Calculated properties

Compound & Symmetry & System & Method & Remark & Result \\
\hline
VZr2NbO8 & Cmm2, orthorhombic & - & PBEsol & - & density of states within about 0.4 eV of the Fermi energy 0.317 states/eV per atom; spin polarization near the Fermi level 96.31 %; maximum local spin moment 1.649 Bohr magnetons \\
Ba2Ir3Pt & Cm, monoclinic & - & BLYP & - & calculated Eg 0.00 eV \\
SrAuO2 & P4/mmm, tetragonal & - & SevenNet-l3i5 (machine-learned potential) & - & cell volume per atom 15.8 Å^3/atom \\
PuGe3 & Pm-3m, cubic & - & r2SCAN & not the ground state; doubtful & density of states within about 0.2 eV of the Fermi energy 0.836 states/eV per atom; polycrystalline shear modulus in the Voigt-Reuss-Hill approximation 35.87 GPa; Hill-averaged Young's modulus 93.79 GPa; elastic constant C11 119.3 GPa; elastic constant C12 62.16 GPa; elastic constant C44 41.74 GPa \\
LiBGeS4 & I-4, tetragonal & - & WC & - & average electron effective mass 1.05 m_e \\
TeP2O6F2 & P-3, trigonal & (0001) biaxial strain, ε = +2% & HSE06+D3 & - & calculated Eg 4.97 eV \\
Sc3Sb2Te & P-3m1 & - & HSE06 & - & calculated Eg 0.00 eV \\
Bi3InS6 & R3m & at 0.5 GPa & HSE06+D3 & - & cell volume per atom 24.9 Å^3/atom \\
Ta2RuGe2 & P4/mbm, tetragonal & fixed Hf2RuGe2 cell & HSE12 & - & calculated Eg 0.00 eV \\
Ba2RuFeO6 & Fm-3m & - & HSE06 & doubtful: it includes the strain energy of another functional's geometry & formation energy from the elements -2.08 eV atom⁻¹ \\
Ti3Ru4 & I4/mmm & - & BEEF-vdW & - & cell volume per atom 14.9 Å^3/atom \\
C7H5Br2NO2 & P-1, triclinic & -2% [001] uniaxial strain & optB86b-vdW & - & calculated Eg 2.67 eV \\
NbWTi2Te8 & Pmm2, orthorhombic & - & rev-vdW-DF2 & - & formation energy from the elements -0.42 eV atom⁻¹ \\
Ba2AlSbO6 & Fm-3m, cubic & - & PBEsol & - & incompressibility 162 GPa \\
C16H11BrO & P1 & - & HSE06+D3 & - & cell volume per atom 10.6 Å^3/atom \\
AgCdAsS4 & I-4, tetragonal & - & PET-OMat-S+D3(BJ) (machine-learned potential) & - & formation energy from the elements -0.25 eV atom⁻¹ \\